Simulation summary

* Sn4In2CuCo (C2/m): r2SCAN formation energy 0.08 eV/atom
* Zn2PCl (Pna21): HSE06 formation energy -0.65 eV/atom
* TiCd2 (I4/mmm), no spin: r2SCAN+rVV10 formation energy -0.03 eV/atom
* ammonium squarate ((NH4)2C4O4) (C2/m): r2SCAN+rVV10 formation energy -0.58 eV/atom